DFT results

We ran harmonic transition-state theory on r2SCAN+rVV10//rev-vdW-DF2 on RuCl2(CO)3* + O* → RuCl2(CO)2* + CO2* over Ru(0001) at an O precoverage of 10.1 per nm² (surface cell area 1.59 nm²) (remark: the same calculation in rev-vdW-DF2 missed its lab check on clean surfaces' barriers; the barrier may be too high, as the path starts above the reactants' lowest state; the barrier may be too low, as DFT didn't follow the whole path; a lower path may have been missed; DFT didn't follow the whole path; may be too fast, as any rise to the separated fragments isn't counted) and found that its log10 of the forward rate coefficient in s⁻¹ per surface site at 200 °C, for unit coverages of the reactants is -9.3, its log10 of the forward rate coefficient in s⁻¹ per surface site at 300 °C, for unit coverages of the reactants is -5.4 and its log10 of the forward rate coefficient in s⁻¹ per surface site at 400 °C, for unit coverages of the reactants is -2.6. When the reaction SiFI* → SiI* + F* on Mo/Si-terminated tetragonal MoSi2(110) is calculated with harmonic transition-state theory on r2SCAN+rVV10//rev-vdW-DF2 (remark: the same calculation in rev-vdW-DF2 missed its lab check on barriers; only an estimate, as no saddle converged), the log10 of the forward rate constant in s⁻¹ at 200 °C is 0.3, the log10 of the forward rate constant in s⁻¹ at 300 °C is 2.5, the log10 of the forward rate constant in s⁻¹ at 400 °C is 4.0 and the log10 of the reverse rate constant in s⁻¹ at 300 °C, per site at unit coverages is 4.4. We ran harmonic transition-state theory on r2SCAN+rVV10//rev-vdW-DF2 on the reaction CoCl2* + Si* → CoCl* + SiCl* on Co/Si-terminated CoSi2(110) (remark: the same calculation in rev-vdW-DF2 missed its lab check on barriers; the saddle is only one stage's, and another may be higher; DFT didn't follow the whole path) and found that its log10 of the forward rate coefficient in s⁻¹ per surface site at 200 °C, for unit coverages of the reactants is 6.4, its log10 of the forward rate coefficient in s⁻¹ per surface site at 300 °C, for unit coverages of the reactants is 7.5, its log10 of the forward rate coefficient in s⁻¹ per surface site at 400 °C, for unit coverages of the reactants is 8.3 and its log10 of the reverse rate constant in s⁻¹ at 300 °C, per site at unit coverages is -6.3. We ran harmonic transition-state theory on rev-vdW-DF2 on the step Mo((CH3)3CN)2(N(CH3)2)2* ⟶ Mo((CH3)3CN)(N(CH3)2)2* + (CH3)3CN* over Mo(321) bearing 9.0 × 10¹⁴ NH cm⁻² (surface cell area 1.67 nm²) (remark: this method missed its lab check on clean surfaces' barriers; the layer rearranges into a higher form than its reference, and a lower one may exist; it may split as it lands; the barrier may be far too high, as the path may not begin at the reactant's lowest pose; the search may have missed a lower arrangement of the layer; DFT didn't follow the whole path; may be too fast, as any rise to the separated fragments isn't counted) and found that its log10 of the forward rate constant in s⁻¹ at 200 °C is -13.1, its log10 of the forward rate constant in s⁻¹ at 300 °C is -8.7 and its log10 of the forward rate constant in s⁻¹ at 400 °C is -5.5. When the elementary step Rh(CH2CHCH2)(CO)2* → Rh(CH2CHCH)(CO)2* + H* on CO-covered Rh(111) with 7.9 preadsorbed CO per nm² (surface cell area 1.01 nm²) is calculated with harmonic transition-state theory on optB88-vdW//rev-vdW-DF2 (remark: the same calculation in rev-vdW-DF2 missed its lab check on clean surfaces' barriers; the barrier may be too high, as the path starts above the reactants' lowest state; the layer rearranges into a higher form than its reference, and a lower one may exist; may be too fast, as any rise to the separated fragments isn't counted), the log10 of the forward rate constant in s⁻¹ at 200 °C is 2.5, the log10 of the forward rate constant in s⁻¹ at 300 °C is 4.4, the log10 of the forward rate constant in s⁻¹ at 400 °C is 5.8 and the log10(reaction probability per collision from the gas) at 300 °C, site blocking by the layer ignored is 0.0. We ran harmonic transition-state theory on RPBE//rev-vdW-DF2 on CCHCHC_ad → 2 CHC_ad on Al/Ru-terminated RuAl(110) and found that its log10 of the forward rate constant in s⁻¹ at 200 °C is 1.1, its log10 of the forward rate constant in s⁻¹ at 300 °C is 3.3, its log10 of the forward rate constant in s⁻¹ at 400 °C is 4.8 and its log10 of the reverse rate constant in s⁻¹ at 300 °C, per site at unit coverages is 7.6. We ran harmonic transition-state theory on r2SCAN+rVV10//rev-vdW-DF2 on the reaction AlH2(acac)* → AlH(acac)* + H* on Al-terminated Ni2Al3(10-11) (acac: acetylacetonate) (remark: the same calculation in rev-vdW-DF2 missed its lab check on barriers; a bond is so stretched that an adsorbate may be little more than its pieces) and found that its log10 of the forward rate constant in s⁻¹ at 200 °C is 8.5, its log10 of the forward rate constant in s⁻¹ at 300 °C is 9.3 and its log10 of the forward rate constant in s⁻¹ at 400 °C is 9.9. We ran harmonic transition-state theory on r2SCAN+rVV10//rev-vdW-DF2 on CH3OH(ads) → CH2OH(ads) + H(ads) on MeCp-covered Ir(111) (1.9 MeCp/nm²) (surface cell area 1.61 nm²) (remark: the same calculation in rev-vdW-DF2 missed its lab check on clean surfaces' barriers) and found that its log10 of the forward rate constant in s⁻¹ at 200 °C is 5.5, its log10 of the forward rate constant in s⁻¹ at 300 °C is 6.5, its log10 of the forward rate constant in s⁻¹ at 400 °C is 7.3 and its log10 of the reverse rate constant in s⁻¹ at 300 °C, per site at unit coverages is 5.0.